Calculated properties

Within MACE-MPA-0 (machine-learned potential), Al2InO6Y (R3, #146) is found to have a mixing enthalpy with respect to R32 InAlO3 and R32 YAlO3 of -1.142 meV per atom.